DFT results

Compound, System, Functional, Remark, Threshold Xe ion energy for any lasting displacement damage [eV], Electron beam energy threshold for any lasting displacement damage [keV]
Sb2Te3, "lattice Sb atom given an initial recoil energy, tetradymite, 6 × Te coordination, 140-atom box at 0 K, r2SCAN+rVV10 equilibrium lattice, recoil about 3° off [11-20] and 43° off a bond, impact parameter 0.2 Å to the Sb atom 4.3 Å downstream", r2SCAN molecular dynamics, not checked against measurements; from the kinematics of one head-on collision with a free atom, 7.25, 309
InGaZnO4, "recoiling O atom, layered, Ga/Zn-ordered structure, axes b < a < c, bonded to 1 Ga and 3 In, 182-atom cell at 0 K, kicked about 3° off [010], 43° from pointing at a bonded neighbour, on a line that passes 0.2 Å from the O atom 3.3 Å ahead", r2SCAN molecular dynamics, "this method missed its lab check in oxides; may be off, as a trajectory didn't conserve energy well; may depend on the k-points and the cell's size; from the kinematics of one head-on collision with a free atom", 38.7, 99.7